{"compound": "ScGaAl2N4", "space_group": "Cmmm", "method": "revTPSS", "theoretical smallest direct gap [eV]": 2.276}
{"compound": "HfZrCuIn", "space_group": "I4/mmm", "system": "at 15 GPa", "method": "r2SCAN", "density of states within about 0.2 eV of the Fermi level [states/eV per atom]": 0.522}
{"compound": "Zr4CoPd", "space_group": "P4/mmm", "method": "PBEsol", "lowest optical phonon at the zone centre (negative if imaginary) [cm⁻¹]": 64.70}
{"compound": "tetragonal SiGe₁₃", "space_group": "I4̄m2", "method": "PBEsol", "shear modulus (Hill average) [GPa]": 49.66, "Young's modulus (Hill average) [GPa]": 120.2, "elastic constant C11 [GPa]": 142.0, "elastic constant C12 [GPa]": 20.44, "elastic constant C13 [GPa]": 44.59, "elastic constant C33 [GPa]": 118.1}
{"compound": "hexagonal Sc₂TeSe", "space_group": "P6̄m2", "method": "PET-OMAD-S (machine-learned potential)", "shear modulus (Hill average) [GPa]": 39.67, "Young's modulus (Hill average) [GPa]": 101.4, "elastic constant C11 [GPa]": 111.0, "elastic constant C12 [GPa]": 35.32, "elastic constant C13 [GPa]": 73.99, "elastic constant C33 [GPa]": 122.1}
{"compound": "tetragonal PdNb₂", "space_group": "I4/mcm", "method": "optB86b-vdW", "volume [Å³/atom]": 17.3}
{"compound": "orthorhombic BiGaO₄", "space_group": "Cmmm", "method": "mTASK", "hole mass (harmonic mean over directions) [m_e]": 1.460}
{"compound": "orthorhombic Zr₃NbC₂N₂", "space_group": "Cmmm", "method": "PET-OMAD-S (machine-learned potential)", "lowest optical phonon at the zone centre (negative if imaginary) [cm⁻¹]": 147.7}
{"compound": "trigonal CuLi₃Ni₈", "space_group": "P3̄m1", "method": "r2SCAN", "net magnetic moment [μB/atom]": 0.38}
{"compound": "tetragonal Ga₂AgAsTe₂", "space_group": "I4̄m2", "method": "HSE06", "theoretical smallest direct gap [eV]": 0.720}
{"compound": "monoclinic PSI", "space_group": "C2/m", "method": "rVV10", "volume [Å³/atom]": 26.7}
{"compound": "hexagonal KIF₂", "space_group": "P6₃/mmc", "system": "-3% equibiaxial strain in (101̄0)", "method": "HSEsol", "volume [Å³/atom]": 24.6}